Computed values

I4/mmm CsAuCl3(112) on F-43m GaSb(110); r2SCAN+rVV10 with HSE06 band edges; valence-band edge of CsAuCl₃ above that of GaSb -1.22 eV; conduction-band edge of CsAuCl₃ above that of GaSb -0.999 eV
film of P3₁21 Te (101̄0) on P4/nmm LaCuOSe (100); r2SCAN+rVV10 with HSE06 band edges; valence-band edge of Te above that of LaCuOSe 0.133 eV; conduction-band edge of Te above that of LaCuOSe -2.08 eV